{"compound": "tetragonal lead zinc oxide PbZnO2", "space_group": "P4mm", "system": "[110] axis strained uniaxially by +2.4%", "method": "HSE06@PBE", "calculated minimum direct band gap [eV]": 3.008}
{"compound": "trigonal Hg3SSeTe", "space_group": "P3m1", "system": "(0001) biaxial strain, ε∥ = +1.6%, ε⊥ = 0", "method": "PBE0", "remark": "doubtful: the k-mesh, or the interpolation on it, may be too coarse", "calculated minimum direct band gap [eV]": 0.657}
{"compound": "Al2O3", "space_group": "R3m", "system": "-1.2% uniaxial strain along [0001]", "method": "HSE06@PBE", "calculated minimum direct band gap [eV]": 6.022, "expt.": "unstrained Al2O3 (α, R-3c): band gap = 8.8 eV (300 K)"}
{"compound": "orthorhombic AlB2N3", "space_group": "Cmc21", "system": "shear strain of +1.2% between the [010] and [001] directions", "method": "HSE06+D3(BJ)", "calculated minimum direct band gap [eV]": 5.775}
{"compound": "trigonal mercury zinc sulfide HgZn3S4", "space_group": "P3m1", "method": "r2SCAN", "calculated minimum direct band gap [eV]": 1.171}
{"compound": "trigonal yttrium lutetium oxide YLuO3", "space_group": "P3m1", "method": "GW (G0W0 from PBE)", "remark": "doubtful", "calculated minimum direct band gap [eV]": 4.419}
{"compound": "In2GaP3", "space_group": "Imm2", "system": "+6.75% shear strain between [010] and [001]", "method": "r2SCAN", "calculated minimum direct band gap [eV]": 1.042}
{"compound": "As2Sb2S3Te3", "system": "sheet", "method": "HSEsol", "calculated minimum direct band gap [eV]": 0.598}
{"compound": "alpha-Pb3V2O8", "space_group": "C2", "method": "PBE+U", "calculated minimum direct band gap [eV]": 3.119}
{"compound": "BP (boron phosphide)", "system": "2D slab", "method": "RPBE", "calculated minimum direct band gap [eV]": 0.956}
{"compound": "cubic Sn3SiC4", "space_group": "P-43m", "method": "HSE06", "calculated minimum direct band gap [eV]": 2.424}
{"compound": "rhombohedral CdPbSSe", "space_group": "R3m", "system": "(10-10) plane strained biaxially by -1%", "method": "PBEsol", "calculated minimum direct band gap [eV]": 0.811}
{"compound": "dreyerite (BVO)", "method": "HSE06", "calculated minimum direct band gap [eV]": 3.674}
{"compound": "cubic ZrI4 (zirconium tetraiodide)", "space_group": "P-43m", "system": "(001) plane strained biaxially by +2%", "method": "rev-vdW-DF2", "calculated minimum direct band gap [eV]": 2.631}
{"compound": "cubic perovskite cesium lead triiodide", "method": "r²SCAN+SOC", "calculated minimum direct band gap [eV]": 0.276}
{"compound": "monoclinic Pb4SSeTe2", "space_group": "P2/m", "method": "HSE03", "calculated minimum direct band gap [eV]": 0.925}